We ran r2SCAN meta-GGA on an O atom (bonded to 3 In and 1 Ga; 3.59 Å from the defect) at an O vacancy holding two H (charge +2; as one H on metal and a hydroxyl; the missing O was bonded to 3 In and 1 Ga; nearest metals Ga at 1.9 Å, In at 2.3 Å, In at 2.4 Å, In at 2.6 Å and In at 3.5 Å) in amorphous InGaZnO4 of low density (5.53 g/cm³) (remark: not checked against measurements; a learned potential made the glass; includes a lasting rearrangement of the glass; without the cell's charged background, about 0.2 eV higher per unit of positive charge; with the core hole its sign may differ) and found that its O 1s binding energy shift in the initial-state approximation, relative to the O mean in the pristine film is -0.07 eV and its change in the atom's initial-state O 1s binding energy on introducing the defect is -0.01 eV.